{"formula": "anatase TiO2/SnO2 (001) superlattice", "case": "cation planes per layer: 1 and 1 alternating, stress: 0, space group: I-4m2, axes: ideal anatase cell, a ≤ b", "xc": "PBEsol", "remark": "the same calculation in r2SCAN+rVV10 missed its lab check", "wavenumber of the soft transverse optical phonon polarised along a [cm⁻¹]": 100, "frequency of the b-polarised soft phonon [cm⁻¹]": 100, "ω_soft (E ∥ c) [cm⁻¹]": 318, "soft-mode fraction of the ionic dielectric tensor component ε_ion,aa": 0.36, "soft-mode fraction of the ionic dielectric tensor component ε_ion,bb": 0.36, "c-axis soft-mode contribution normalized to the c-axis ionic dielectric constant": 0.25}
{"formula": "perovskite SrTiO3 supercell of 4 formula units with 1 Ti replaced by Mg and another 2 by Ta", "case": "lowest-energy config. found, stress = 0, SG P1, pseudocubic a ≤ b ≤ c", "xc": "PBEsol", "remark": "the same calculation in r2SCAN+rVV10 missed its lab check; omits the quantum motion that keeps real SrTiO3 non-polar", "wavenumber of the soft transverse optical phonon polarised along a [cm⁻¹]": 54, "frequency of the b-polarised soft phonon [cm⁻¹]": 20, "ω_soft (E ∥ c) [cm⁻¹]": 20, "soft-mode fraction of the ionic dielectric tensor component ε_ion,aa": 0.83, "soft-mode fraction of the ionic dielectric tensor component ε_ion,bb": 0.95, "c-axis soft-mode contribution normalized to the c-axis ionic dielectric constant": 0.61}
{"formula": "Si-doped rutile TiO2 (1 Si replacing Ti in 8 formula units)", "case": "(110)-oriented film, in-plane lattice fixed to that of MoO2, space group Cm (No. 8), axes as in undistorted rutile, chosen so that a ≤ b", "xc": "PBEsol", "remark": "the same calculation in r2SCAN+rVV10 missed its lab check; for one orientation of the dopants; the cell is polar, so this may be a frozen ferroelectric's response; r2SCAN+rVV10 missed a lab check of how strain shifts anatase's soft mode; undoped rutile TiO2 comes out much too soft", "wavenumber of the soft transverse optical phonon polarised along a [cm⁻¹]": 77, "frequency of the b-polarised soft phonon [cm⁻¹]": 77, "ω_soft (E ∥ c) [cm⁻¹]": 138, "soft-mode fraction of the ionic dielectric tensor component ε_ion,aa": 0.11, "soft-mode fraction of the ionic dielectric tensor component ε_ion,bb": 0.11, "c-axis soft-mode contribution normalized to the c-axis ionic dielectric constant": 0.23}
{"formula": "rutile polymorph of TiO2", "case": "(100) film at +0.5% biaxial strain, space group Pnnm, the ideal rutile cell's axes", "xc": "LDA", "remark": "the same calculation in r2SCAN+rVV10 missed its lab check; r2SCAN+rVV10 missed a lab check of how strain shifts anatase's soft mode; undoped rutile TiO2 comes out much too soft", "wavenumber of the soft transverse optical phonon polarised along a [cm⁻¹]": 126, "frequency of the b-polarised soft phonon [cm⁻¹]": 117, "ω_soft (E ∥ c) [cm⁻¹]": 107, "soft-mode fraction of the ionic dielectric tensor component ε_ion,aa": 0.98, "soft-mode fraction of the ionic dielectric tensor component ε_ion,bb": 0.98, "c-axis soft-mode contribution normalized to the c-axis ionic dielectric constant": 1}
{"formula": "rutile TiO2 with 2 Al for Ti and 1 O vacancy in 12 formula units", "case": "one quasi-random cell, stress-free, space group P1, the ideal rutile cell's axes a ≤ b", "xc": "LDA", "remark": "the same calculation in r2SCAN+rVV10 missed its lab check; the cell is polar, so this may be a frozen ferroelectric's response; undoped rutile TiO2 comes out much too soft", "wavenumber of the soft transverse optical phonon polarised along a [cm⁻¹]": 68, "frequency of the b-polarised soft phonon [cm⁻¹]": 68, "ω_soft (E ∥ c) [cm⁻¹]": 100, "soft-mode fraction of the ionic dielectric tensor component ε_ion,aa": 0.20, "soft-mode fraction of the ionic dielectric tensor component ε_ion,bb": 0.24, "c-axis soft-mode contribution normalized to the c-axis ionic dielectric constant": 0.57}
{"formula": "SrTiO3-based perovskite alloy with 1 La on the Sr sublattice and 1 Al on the Ti sublattice per 4 formula units", "case": "lowest arrangement found, (111) film clamped to the lattice of SrRuO3, space group P1, pseudocubic axes a ≤ b ≤ c", "xc": "r2SCAN+rVV10", "remark": "this method missed its lab check; functionals disagree on how polar it is; for one orientation of the dopants; the cell is polar, so this may be a frozen ferroelectric's response; r2SCAN+rVV10 missed a lab check of how strain shifts anatase's soft mode; omits the quantum motion that keeps real SrTiO3 non-polar", "wavenumber of the soft transverse optical phonon polarised along a [cm⁻¹]": 75, "frequency of the b-polarised soft phonon [cm⁻¹]": 60, "ω_soft (E ∥ c) [cm⁻¹]": 140, "soft-mode fraction of the ionic dielectric tensor component ε_ion,aa": 0.22, "soft-mode fraction of the ionic dielectric tensor component ε_ion,bb": 0.19, "c-axis soft-mode contribution normalized to the c-axis ionic dielectric constant": 0.23}
{"formula": "rutile TiO2 with 1 Be for Ti and 1 interstitial Be in 8 formula units", "case": "lowest arrangement found, stress-free, space group P1, the ideal rutile cell's axes a ≤ b", "xc": "PBEsol", "remark": "the same calculation in r2SCAN+rVV10 missed its lab check; the rutile cell is partly reconstructed; the cell is polar, so this may be a frozen ferroelectric's response; undoped rutile TiO2 comes out much too soft", "wavenumber of the soft transverse optical phonon polarised along a [cm⁻¹]": 39, "frequency of the b-polarised soft phonon [cm⁻¹]": 39, "ω_soft (E ∥ c) [cm⁻¹]": 220, "soft-mode fraction of the ionic dielectric tensor component ε_ion,aa": 0.69, "soft-mode fraction of the ionic dielectric tensor component ε_ion,bb": 0.52, "c-axis soft-mode contribution normalized to the c-axis ionic dielectric constant": 0.31}
{"formula": "TiO2:In,Ta (rutile, 1 In_Ti + 1 Ta_Ti in 8 f.u.)", "case": "most stable of the configurations tested, unstressed, monoclinic Cm, axes as in ideal rutile with a ≤ b", "xc": "LDA", "remark": "the same calculation in r2SCAN+rVV10 missed its lab check; functionals give different space groups; the cell is polar, so this may be a frozen ferroelectric's response; undoped rutile TiO2 comes out much too soft", "wavenumber of the soft transverse optical phonon polarised along a [cm⁻¹]": 34, "frequency of the b-polarised soft phonon [cm⁻¹]": 34, "ω_soft (E ∥ c) [cm⁻¹]": 93, "soft-mode fraction of the ionic dielectric tensor component ε_ion,aa": 0.43, "soft-mode fraction of the ionic dielectric tensor component ε_ion,bb": 0.43, "c-axis soft-mode contribution normalized to the c-axis ionic dielectric constant": 0.37}